Calculated properties

At the DFT (LDA) level, HgSnS2 [P-6m2, hexagonal] shows a volume of 28.1 Å³/atom.

At the PET-OMat-S (machine-learned potential) level, ordered Sc0.8In0.2N [R-3m, rhombohedral] (biaxial ε∥ = +1%, (0001) plane) shows a volume of 12.0 Å³/atom.